r2SCAN gives Nb$_{2}$Pd [P4/nmm] a real part of the dielectric constant at a wavelength of 633 nm of -0.23 and an ε$_{2}$ at 633 nm of 32. r2SCAN predicts that ZrZnIn$_{2}$ [P4/mmm] has a real part of the dielectric constant at a wavelength of 633 nm of 14 and an ε$_{2}$ at 633 nm of 30. r2SCAN predicts that Sc5ZrAl6 [Immm] has a real part of the dielectric constant at a wavelength of 633 nm of -0.06 and an ε$_{2}$ at 633 nm of 30. r2SCAN gives CaGeSi [P2/m] a real part of the dielectric constant at a wavelength of 633 nm of 19 and an ε$_{2}$ at 633 nm of 8.9.